1. ordered In0.5Ga0.5P0.5As0.5 (Pmm2), (100) surface plane, 10.1-Å-thick slab: LAK calculated min. direct gap 1.507 eV
2. Hf8C5N3 (R-3m): HSE06 mean density of states in a window of roughly ±0.4 eV centred on EF 0.166 states/eV per atom
3. Sr3Sn2O7 (Cmcm): DD-PBE0 calculated widest gap in the density of states around EF 4.982 eV, calculated highest occupied to lowest unoccupied eigenvalue gap 4.982 eV
4. LaPd4Se2 (P42/mnm), K substituting for La, 1 in 4: PET-MAD-S 1.6 (machine-learned potential) substitutional energy 2.49 eV
5. Pd12CuIn3 (P4/mmm), Sn_In center (site 1 of 2), 1 out of 6: r2SCAN unit-cell parameter a 4.007 angstrom, lattice parameter c 15.47 angstrom, mean distance between the dopant and its 12 nearest neighbours 2.824 angstrom, change in average atomic volume 0.062 %
6. IrPt (P4/nmm), (100) surface, 9.6 Å film: HSE06 vacuum work function 5.09 eV
7. NaSO4 (P-1), (001) surface plane, 5.8-Å-thick slab: r2SCAN E_vac − E_VBM 7.62 eV
8. WMo2S5Te (P3m1), Se_Te center, 1 out of 7: PBE0 calculated widest gap in the density of states around EF 0.997 eV, calculated highest occupied to lowest unoccupied eigenvalue gap 0.997 eV
9. RuPdP (F-43m): SCAN+rVV10 calculated VBM–CBM gap 0.00 eV
10. Hf2Mo3Si4 (P21/c), (010) surface plane, 13.4-Å-thick slab: r²SCAN+SOC vacuum work function 3.80 eV
11. La2STe2 (Cmc21), Bi_Te center (10-fold site), 1 out of 12: HSE06 unit-cell parameter a 4.559 angstrom, b 17.67 angstrom, lattice parameter c 8.313 angstrom, mean distance between the dopant and its 10 nearest neighbours 3.556 angstrom, change in average atomic volume 0.390 %
12. Cd2HgS2Se (Imm2): PET-MAD-S 1.6 (machine-learned potential) formation energy from the elements -0.62 eV atom⁻¹
13. ordered Al0.75Ga0.25N (P3m1), V_Al^{×} center (site 3 of 3), vs. pure elements, 32 atoms/cell: r2SCAN defect formation energy 9.22 eV
14. YNbSi (P4/nmm), Sc_Nb center, 1 out of 8: r2SCAN substitutional energy 0.08 eV
15. Cs2ZnS2 (Ibam), Rb_Cs center, 1 out of 12: RS-DDH calculated widest gap in the density of states around EF 4.414 eV, calculated highest occupied to lowest unoccupied eigenvalue gap 4.414 eV
16. TiCo3 (R-3m), (0001) surface, 18.4 Å film: BEEF-vdW (remark: doubtful: it includes the strain energy of another functional's geometry) specific surface energy 2.26 J m⁻²